{"formula": "P solute atom at the Σ3 (112) symmetric tilt grain boundary about [1-10] in fcc Rh", "case": "X_Rh substitutional at the GB, distance to GB plane 1.4 Å, one X atom per 0.71 nm²", "xc": "r²SCAN", "remark": "this method missed its lab check", "impurity segregation energy with respect to the substitutional position in bulk Rh (negative = attractive) [eV]": -0.75}